First-principles data

defect chalcopyrite Al2CdS4, substitutional Be on the Al site
functional: r2SCAN+rVV10, against HSE06's band edges
defect's donor level, below the conduction-band bottom: 2.92 eV
dopant acceptor level above the valence-band top: 1.10 eV
defect's deepest level, from the nearer band edge: 1.10 eV

MgSr3Ge5O14 (space group P321)
functional: r²SCAN
bulk modulus: 94 GPa

FeBiBr4 (space group P4/nnc)
functional: HSE06
calculated least direct gap: 3.00 eV
calculated band gap with spin-orbit coupling: 2.75 eV

HoCo2Si2 (space group I4/mmm)
functional: r²SCAN
density: 7.90 g/cm³
energy above competing phases: -95 meV/atom
states at Fermi level: 0.42 per eV per atom

(11-23) Co3Ti2Si surface (space group P6_3/mmc)
functional: r²SCAN
surface energy: 2.59 J/m²

(1 1 0) GaRh2Mg surface (space group Fm-3m)
functional: r²SCAN
surface energy: 1.82 J/m²

CoNiO2 (space group R-3m)
functional: r²SCAN
bulk modulus: 208 GPa

CoRhGe2 (space group P21/m)
functional: r²SCAN
shear modulus: 82 GPa
Young's modulus: 209 GPa

V2TcFe (space group Fm-3m), (110) surface
functional: r²SCAN
work function: 4.67 eV

Zn7Ge(SH)8Cl8 (space group P1), (10-1) surface
functional: r²SCAN
remark: perhaps lowered by a distortion
surface energy: 0.25 J/m²

WSi (space group Pnma), (011) surface
functional: r²SCAN
work function: 4.69 eV

Re3RuNi2O11F (space group Amm2)
functional: r²SCAN
bulk modulus: 205 GPa